Computed values

r2SCAN run on ZrBeB (space group P63/mmc) finished: electrical resistivity at 300 K = 14.1 μΩ cm
r2SCAN run on La₃AlCO₄ (space group P4/nmm, #129) finished: E_form = -2.67 eV per atom
r²SCAN, from the optical spectrum run on KBa₃O₂ (space group Pmmn, #59) finished: intraband plasma energy ħω_p = 2.27 eV
r2SCAN run on Sr3Ti3O8 (space group Pmma) finished: incompressibility = 167 GPa